Computed values

Cd1 Hg1 Se2 Te2 Zn2 (P2, no. 3) was studied in r²SCAN+D3(BJ)+SOC, where its hole effective mass mh* harmonically averaged over directions equals 0.138 m_0 and its excess enthalpy over a mechanical mixture of P-42m CdHgZn2Se4 and P-42m CdHgZn2Te4 equals 16.96 meV atom⁻¹.
Al2 S1 Si1 (I-42d, no. 122) (+1% uniaxial strain along [100]) was studied in GGA-PBEsol, where its mean atomic volume equals 21.6 Å^3/atom.
ZrSiC2 (P3m1) (at 5 GPa) was studied in PET-OMat-S+D3(BJ) (machine-learned potential), where its lowest optical phonon frequency at Γ (imaginary shown as negative) equals 151.4 1/cm.
Within GGA-PBEsol, CaLa2Al2 (Cmmm) (remark: without LO-TO splitting) is found to have a top zone-centre optical mode of 338 1/cm.
Ca1 F6 Mg1 Rb2 (Fm-3m, no. 225) was studied in r²SCAN, where its formation energy equals -3.65 eV atom⁻¹.
Within HSE06+D3(BJ), Se6 Sn1 Ta1 Zr1 (P3m1, no. 156) is found to have a DOS within ~0.2 eV of EF of 0.242 states/eV per atom.
Cd1 Mg1 Se1 Te1 (R3m, no. 160) was studied in r²SCAN, where its electron band mass equals 0.16 m_0.
H1 O4 Rb3 Se1 (P-43m, no. 215) was studied in SG4, where its hole effective mass mh* harmonically averaged over directions equals 0.990 m_0, its G_VRH equals 11.85 GPa, its E_VRH equals 29.91 GPa, its second-order elastic constant C11 equals 34.69 GPa and its second-order elastic constant C12 equals 14.04 GPa.
Within PET-OMAD-S (machine-learned potential), SrZnCuGe2 (I-4m2) is found to have a B0 of 69 GPa.
Ir1 Mo2 Rh1 (P4/mmm, no. 123) (+1.6% biaxial strain in the (001) plane) was studied in optB88-vdW, where its DOS within ~0.2 eV of EF equals 0.559 states/eV per atom, its average vF equals 6.565 10⁵ m/s, its E_strained − E_unstrained equals 11.02 meV atom⁻¹ and its mean in-plane stress σ∥ (positive = tensile) equals 7.478 GPa.
Within GGA-PBEsol, Al1 Br3 Cs2 F3 Na1 (Fmm2, no. 42) (remark: doubtful: the cell and its end members may not have kept one structure) is found to have an excess enthalpy over a mechanical mixture of Fm-3m Cs2NaAlF6 and Fm-3m Cs2NaAlBr6 of 36.90 meV atom⁻¹.
K2 Pt1 S2 (Cmc21, no. 36) was studied in N12, where its electron band mass equals 0.76 m_0.